Computed values

r2SCAN predicts that F trapped at a vacancy in Re [P63/mmc] (vacancies in equilibrium, under 1 bar of F2, if no compound forms) (remark: not checked against measurements) has a log₁₀ solubility of F (F/host atomic ratio) at 100 °C of -24.0, a log₁₀ solubility of F (F/host atomic ratio) at 400 °C of -15.1 and a log₁₀ solubility of F (F/host atomic ratio) at 800 °C of -10.9.